Q: What does HSE06@PBE give for monoclinic As<sub>2</sub>Sb<sub>2</sub>SeTe<sub>5</sub> (Pm, #6) (+0.5% biaxial strain parallel to (001)) (remark: doubtful: the k-points may have missed a band edge, or a crossing of bands)?
A: The theoretical VBM–CBM gap is 0.33 eV.

Q: What does HSE06@PBE give for tetragonal CsKCdSe<sub>2</sub> (P-4m2, #115) (at the lattice parameters of CsKMgSe<sub>2</sub>)?
A: The theoretical VBM–CBM gap is 1.87 eV.

Q: What does PBE+D4 give for rhombohedral InAlO<sub>3</sub> (R32, #155) (-1.5% biaxial strain parallel to (0001))?
A: The theoretical VBM–CBM gap is 2.74 eV.

Q: What does vdW-DF-C09 give for tetragonal VMoSe<sub>5</sub> (I4mm, #107)?
A: The theoretical VBM–CBM gap is 0.00 eV.

Q: What does SCAN give for rhombohedral Pb<sub>7</sub>S<sub>4</sub>Se<sub>3</sub> (R3m, #160)?
A: The theoretical VBM–CBM gap is 0.49 eV.

Q: What does HSEsol give for a two-dimensional structure of TiS<sub>2</sub>?
A: The theoretical VBM–CBM gap is 0.49 eV.

Task: estimate the DFT (PBE) result for hexagonal ZnTe (P6<sub>3</sub>mc, #186) (+0.75% strain applied along the [11-20] axis).
Answer: theoretical VBM–CBM gap 1.34 eV
Experiment gives unstrained ZnTe (zinc blende, F-43m) a band gap of 2.25 eV.

Task: estimate the HSE06@PBE result for orthorhombic tridymite (SiO<sub>2</sub>) (C222<sub>1</sub>, #20) (-0.75% biaxial strain parallel to (001)).
Answer: theoretical VBM–CBM gap 7.43 eV
In experiments on unstrained SiO2 (amorphous, fused silica), the band gap is 8.9 eV.

Task: estimate the HSE06 hybrid DFT result for orthorhombic GeMoN<sub>2</sub>F<sub>4</sub> (Amm2, #38).
Answer: theoretical VBM–CBM gap 3.99 eV

Q: What does r2SCAN meta-GGA give for cubic Na<sub>2</sub>WO<sub>4</sub> (Fd-3m, #227) (-1.5% strain applied along the [111] axis)?
A: The theoretical VBM–CBM gap is 5.70 eV.

Q: What does DFT (PBEsol) give for Bi4AsO4Br (C2/m) (-3% uniaxial strain along [100]) (remark: doubtful: the gap is so narrow that the bands may be crossed or inverted)?
A: The theoretical VBM–CBM gap is 0.03 eV.

Task: estimate the HSE06@PBE result for monoclinic HfZrO<sub>4</sub> (Pc, #7) (at 8 GPa).
Answer: theoretical VBM–CBM gap 6.08 eV

Task: estimate the r2SCAN meta-GGA result for trigonal Ge<sub>2</sub>SiC (P3m1, #156) (at 4 GPa).
Answer: theoretical VBM–CBM gap 0.00 eV

Task: estimate the PBE0@PBE result for monoclinic CdHg<sub>2</sub>Se<sub>3</sub> (C2, #5).
Answer: theoretical VBM–CBM gap 1.81 eV

Q: What does GFN1-xTB (tight binding) give for cubic Si<sub>3</sub>Ge<sub>5</sub> (P-43m, #215)?
A: The theoretical VBM–CBM gap is 0.24 eV.

Q: What does DFT (PBEsol) give for rutile-type ZrO2 (P42/mnm)?
A: The theoretical VBM–CBM gap is 3.57 eV.
As measured, ZrO2 (phase not stated) has a band gap of 5.8 eV (gate oxide).

Task: estimate the DFT (PBE) result for rhombohedral CuZnGe<sub>2</sub>O<sub>6</sub> (R3, #146).
Answer: theoretical VBM–CBM gap 0.00 eV

Task: estimate the DFT (PBEsol) result for monoclinic PtPd<sub>2</sub>NiGe<sub>4</sub> (Pm, #6) (-1.5% strain applied along the [100] axis).
Answer: theoretical VBM–CBM gap 0.00 eV

Q: What does HSE06 hybrid DFT give for anti-CdCl2-type Cs2O (R-3m)?
A: The theoretical VBM–CBM gap is 1.93 eV.
As measured, it has a band gap of 2.0 eV.

Task: estimate the vdW-DF-C09 result for trigonal Ga<sub>6</sub>P<sub>5</sub>As (P3m1, #156).
Answer: theoretical VBM–CBM gap 0.98 eV

Q: What does HSE06@PBE give for CsHSO4 (P21/c) (-1% biaxial strain in the (100) plane)?
A: The theoretical VBM–CBM gap is 7.22 eV.

Task: estimate the PBE0 result for orthorhombic Ta<sub>2</sub>O<sub>5</sub> (Pbam, #55) ((001)-plane biaxial strain: -3%, cell clamped out of plane).
Answer: theoretical VBM–CBM gap 5.18 eV
Experiment gives Ta2O5 (phase not stated) a band gap of 4.0 eV (n-type).

Task: estimate the HSE06@PBE result for trigonal In<sub>4</sub>TeSe<sub>2</sub>S (P3m1, #156).
Answer: theoretical VBM–CBM gap 0.77 eV

Task: estimate the r2SCANh result for orthorhombic TiZr<sub>2</sub>O<sub>6</sub> (Immm, #71) (at 1.5 GPa).
Answer: theoretical VBM–CBM gap 2.97 eV